Simulation summary

## single Mo adatom on the Cu(111) surface whose outermost layer is one-quarter Bi
r²SCAN+rVV10 results
remark: not checked against measurements; the adatom is metastable, as it's lower once it enters or rearranges the surface; functionals disagree on its spin; the added element's arrangement is assumed
surface migration energy by the hopping mechanism, easiest direction: 0.438 eV
activation energy for adatom exchange with a surface atom: 0.839 eV